Computed values

According to rev-vdW-DF2, the reaction MoHCp2* → MoCp2* + H* on Si-terminated tetragonal MoSi2(112) has a Mo-H distance in the transition state (breaking bond) of 2.54 Å, a magnitude of the transition state's imaginary frequency (rigid slab) of 230 cm-1, a net Bader charge on the adsorbate in the transition state of -0.95 e and a zero-point correction to the forward barrier of -0.08 eV.
At the rev-vdW-DF2 level, the reaction MoH2Cp2* → MoHCp2* + H* on Mo(110) precovered with 4.6 H per nm² (periodic surface cell of 1.75 square nanometres) shows a Mo-H distance in the transition state (breaking bond) of 2.44 Å, a magnitude of the transition state's imaginary frequency (rigid slab) of 327 cm-1, a net Bader charge on the adsorbate in the transition state of -1.43 e and a zero-point correction to the forward barrier of -0.08 eV.
At the rev-vdW-DF2 level, the reaction MoH(Cp)* → Mo(Cp)* + H* on Si-terminated Mo3Si(110) shows a Mo-H distance in the transition state (breaking bond) of 2.57 Å, a magnitude of the transition state's imaginary frequency (rigid slab) of 473 cm-1, a net Bader charge on the adsorbate in the transition state of 0.02 e and a zero-point correction to the forward barrier of -0.06 eV.